Computed values

When InGa2N2As [P3m1] (at 10 GPa) is calculated with r2SCAN meta-GGA, the lattice parameter along the a axis is 3.472 Å, the cell length c is 8.663 Å, the density ρ is 6.558 g/cm3, the mean nearest-neighbor separation is 2.004 Å, the distance from arsenic to the closest atom in its first coordination shell is 2.287 Å and the d_max from As to its first coordination shell is 2.541 Å.